First-principles data

NaVS2 (I-42d) by DFT (r2SCAN) => calculated density 2.43 g/cm^3, E_compound − E_competing phases 141 meV/atom, cohesive energy (E_coh) 4.10 eV atom⁻¹, D(E_F) 0.05 per eV per atom
CoV₂Hf (R3m, no. 160), no spin by DFT (r2SCAN) => ΔE_f -0.10 eV atom⁻¹
CoK₂N (I4/mcm, no. 140) by DFT (r2SCAN) => calculated density 2.29 g/cm^3, E_compound − E_competing phases 54 meV/atom, cohesive energy (E_coh) 2.83 eV atom⁻¹
DyNiPtO4 (P-1) by r2SCAN+U => ΔE_f -2.01 eV atom⁻¹
Co₃NiS₄ (P3̄m1, no. 164) by PET-OMat, harmonic, on a structure that the potential relaxed and DFT didn't => frequency of the softest zone-centre optic mode with a machine-learning interatomic potential (negative when imaginary) 61 cm-1, MLIP highest zone-center phonon frequency without the non-analytical correction 433 cm-1, lowest cell-doubling zone-boundary phonon frequency (MLIP, imaginary modes shown as negative) 31 cm-1, largest imaginary phonon frequency from a machine-learning potential (given as negative, 0 if none) 0 cm-1, highest phonon wavenumber calculated with a machine-learning force field 437 cm-1, mean phonon frequency ⟨ω⟩ (MLIP) 256 cm-1
Sc₃B (Cmcm, no. 63) by DFT (r2SCAN) => ΔE_f -0.23 eV atom⁻¹
GaFe₅Mn₂N₈ (Cm, no. 8), (011)-oriented surface by DFT (r2SCAN) => E_surf 1.39 J m-2
Ti2VO5 (Cc) by r2SCAN+U => maximum local magnetic moment 1.91 μB, μ_0M_s 0.00 T, FM stabilisation energy against the most favourable competing order -21 meV per magnetic atom
BiGaO3 (Cmc21) by hybrid DFT (HSE06) => calculated band-gap energy 3.17 eV
CoTaB (P6̄2m, no. 189), (101̄0)-oriented surface by DFT (r2SCAN) => E_surf 3.57 J m-2
Zn₂OSe (P4/nmm, no. 129) by r2SCAN+rVV10 => ΔE_f -0.94 eV atom⁻¹
Fe₇Ba₅KO₁₆ (I4̄, no. 82) by r2SCAN+U => net magnetization 0.17 μ_B/atom
W₂Cr₂InO₃F₉ (R32, no. 155), (011̄8)-oriented surface by DFT (r2SCAN) => E_vac − E_VBM 5.42 eV
Ni7(TeO3)6Cl2 (R-3) by r2SCAN+U => current spin polarization along the optimal direction 0.00 %, maximal altermagnetic spin-splitting energy 0.00 eV, average altermagnetic spin splitting 0.000 eV
V₂TiO₆ (Fdd2, no. 43) by r2SCAN+U => ΔE_f -2.71 eV atom⁻¹
Au₂Pd₂Co (I4/mmm, no. 139), double counting: fixed, bands: pbesol, kelvin: 600 by PBEsol+DMFT at 600 K with a fixed double counting => share of the density of states projected onto magnetic ions at the poorer gap edge in dynamical mean-field theory (0 if there is no gap or a wide band sets it) 0.00 %
CdO (F-43m) by r2SCAN+rVV10 => shear modulus 13 GPa, elastic modulus 38 GPa
Pt3Se2 (R32) by r2SCAN+rVV10 => calculated band-gap energy 0.00 eV
CuCdO2 (C2/m), start: HSE06 by G0W0@HSE06 => HSE06+G0W0 band gap 2.31 eV, smallest same-spin direct gap from G0W0 on top of HSE06 2.36 eV, CBM spin splitting ΔE_CBM (G₀W₀/HSE06) 0.00 eV, energy separation between spin-up and spin-down valence band maxima from one-shot GW on HSE06 0.00 eV
W3SiN5 (R3m) by DFT (r2SCAN) => calculated band-gap energy 0.00 eV
Sr₂SeI₂ (R3̄m, no. 166) by hybrid DFT (HSE06) => calculated band-gap energy 3.82 eV
BeSrRb₂H₆ (Cmc2₁, no. 36) by DFT (r2SCAN) => ΔE_f -0.36 eV atom⁻¹
La₂RbC₆O₆N₆Cl (P6₃/m, no. 176) by r2SCAN+rVV10 => ΔE_f -1.46 eV atom⁻¹
Fe₂Mn₂O₇ (Fd3̄m, no. 227) by DFT (r2SCAN) => bulk modulus B 229 GPa